According to GGA-PBE, the sodium gold cadmium germanide NaAu₂CdGe₂ (space group Imm2) has a lattice constant a of 4.289 Å, a lattice constant b of 7.156 Å, a lattice constant c of 8.187 Å, a density of 8.915 g/cm³, a mean distance to the nearest neighbour of 2.748 Å and a shortest distance between two atoms of 2.573 Å.